Simulation summary

Calculations on an O vacancy in the near-interface region of SiO₂ on strained Si₀.₇₅Ge₀.₂₅(110) (matched to Si) (3.4 Å into the amorphous SiO2 from interface 2, at a site bonded to 2 Si) with HSE06 hybrid DFT (remark: one site in one model; one charge is only metastable; the carrier is trapped on other atoms nearby; its rebonding leaves an atom further out short of a bond; this method missed its lab check) yield a transition level above valence band of Si0.75Ge0.25 (+1/0) of -1.03 eV, a transition level below conduction band of Si0.75Ge0.25 (+1/0) of 1.93 eV, a transition level above valence band of amorphous SiO2 (+1/0) of 2.83 eV and a transition level below conduction band of amorphous SiO2 (+1/0) of 4.64 eV.
Calculations on interstitial H near the interface of pseudomorphic Si on Si0.75Ge0.25(001) (4.1 Å into the Si from interface 1, bonded to 2 Si at charge +1, bonded to 1 Si at charge -1) with r2SCAN meta-GGA (remark: one site in one model; the same calculation in HSE06 missed its lab check) yield a transition level above valence band of Si0.75Ge0.25 (+1/-1) of 0.37 eV.